First-principles data

Compound & Space group & System & Method & Remark & ⟨vF⟩ [×10⁵ m/s] \\
\hline
HfAu3 & Pmmn & r2SCAN cell and atomic positions, with b > c > a & r²SCAN + spin-orbit coupling & - & 6.33 \\
W2B & I4/mcm & relaxed using the r2SCAN functional & LAK & the lattice has imaginary phonons at 295 K in one or more functionals & 6.72 \\